DFT results

α-cristobalite SiO2(101) with 4.9 single silanols per nm², etch step (*O)SiF3 + COF2(g) → *OCOF + SiF4(g) (COF2 breaking the last Si-O back bond; once the site has reacted with 2 HF), 1.63 nm² cell
functional: transition-state theory on rev-vdW-DF2//r2SCAN+rVV10
remark: r2SCAN+rVV10 missed its lab check on barriers
log₁₀[r(1 Torr, 25 °C)/s⁻¹] for reaction from the gas phase (r per free site): -35.4
log₁₀[r(1 Torr, 250 °C)/s⁻¹] for reaction from the gas phase (r per free site): -20.9
log₁₀[r(1 Torr, 600 °C)/s⁻¹] for reaction from the gas phase (r per free site): -12.9
log10 of the rate constant in s⁻¹ for reaction from the adsorbed state at 25 °C: -29.2
log10 of the rate constant in s⁻¹ for reaction from the adsorbed state at 250 °C: -12.8
log10 of the rate constant in s⁻¹ for reaction from the adsorbed state at 600 °C: -4.1